Calculated properties

Task: estimate the r²SCAN result for Nb5Si3 in I4/mcm.
Answer: mean interband ε2 from 800 to 2500 nm 46

Q: What does r²SCAN+rVV10 give for AuTa2Se6 in C2/m?
A: The mean interband ε2 from 800 to 2500 nm is 10.

Task: estimate the r²SCAN result for La2Ni4InAs3 in P-4m2.
Answer: mean interband ε2 from 800 to 2500 nm 24

Task: estimate the r²SCAN result for Zr2NiAl in P21/m.
Answer: mean interband ε2 from 800 to 2500 nm 40

Q: What does r²SCAN give for ScIrZn2 in I4/mmm?
A: The mean interband ε2 from 800 to 2500 nm is 3.3.

Q: What does r²SCAN give for Ce2Ni3Os in R-3m?
A: The mean interband ε2 from 800 to 2500 nm is 58.

Task: estimate the r²SCAN result for Zr2Ir3Si in R-3m.
Answer: mean interband ε2 from 800 to 2500 nm 41

Task: estimate the r²SCAN result for Y2Au15In2 in R-3m.
Answer: mean interband ε2 from 800 to 2500 nm 59

Q: What does r²SCAN give for SrAl3Si in I4mm?
A: The mean interband ε2 from 800 to 2500 nm is 20.

Q: What does r²SCAN give for Ca3Zn2Ga9 in Immm?
A: The mean interband ε2 from 800 to 2500 nm is 42.

Q: What does r²SCAN give for Ba2Pd3P3 in Immm?
A: The mean interband ε2 from 800 to 2500 nm is 17.

Q: What does r²SCAN give for Zr3Zn4Sn2 in C2/m?
A: The mean interband ε2 from 800 to 2500 nm is 33.

Q: What does r²SCAN give for Zr2TaC3 in Pnma?
A: The mean interband ε2 from 800 to 2500 nm is 8.9.

Task: estimate the r²SCAN result for Hf5SnSb2 in I4/mcm.
Answer: mean interband ε2 from 800 to 2500 nm 35

Task: estimate the r²SCAN result for Pd7AuP2 in I4/mmm.
Answer: mean interband ε2 from 800 to 2500 nm 36

Q: What does r²SCAN give for Sc2Co3Si4 in Cmce?
A: The mean interband ε2 from 800 to 2500 nm is 34.

Q: What does r²SCAN give for EuScAs in I4/mmm?
A: The mean interband ε2 from 800 to 2500 nm is 13.

Q: What does r²SCAN give for Ag3Au12Sb in P4/mmm?
A: The mean interband ε2 from 800 to 2500 nm is 46.

Q: What does r²SCAN give for LaAlGe in I41md?
A: The mean interband ε2 from 800 to 2500 nm is 38.

Q: What does r²SCAN give for Pt2Ag4Au3 in P-1?
A: The mean interband ε2 from 800 to 2500 nm is 25.

Task: estimate the r²SCAN result for Y3NiPd2 in P4/mmm.
Answer: mean interband ε2 from 800 to 2500 nm 9.6

Q: What does r²SCAN give for Chevrel-phase TlMo6Se8?
A: The mean interband ε2 from 800 to 2500 nm is 8.3.

Task: estimate the r²SCAN result for Y3ZnAl3Ge2 in P-62m.
Answer: mean interband ε2 from 800 to 2500 nm 25

Task: estimate the r²SCAN result for Ca3Zn2Ge2 in C2/m.
Answer: mean interband ε2 from 800 to 2500 nm 12

Task: estimate the r²SCAN result for La2Pd3ZnSb4 in P-4m2.
Answer: mean interband ε2 from 800 to 2500 nm 24

Q: What does r²SCAN give for Pd2CuGa in I4/mmm?
A: The mean interband ε2 from 800 to 2500 nm is 12.

Task: estimate the r²SCAN result for Y2GeP in Cmcm.
Answer: mean interband ε2 from 800 to 2500 nm 13

Q: What does r²SCAN give for Mn6FeCo in P4/mmm?
A: The mean interband ε2 from 800 to 2500 nm is 35.

Q: What does r²SCAN give for Lu2CoB6 in Pbam?
A: The mean interband ε2 from 800 to 2500 nm is 22.

Task: estimate the r²SCAN result for Sc5CoRu4 in P4/mmm.
Answer: mean interband ε2 from 800 to 2500 nm 24

Task: estimate the r²SCAN result for Ca4InGeN2 in Amm2.
Answer: mean interband ε2 from 800 to 2500 nm 14

Q: What does r²SCAN give for V8Os in I4/mmm?
A: The mean interband ε2 from 800 to 2500 nm is 27.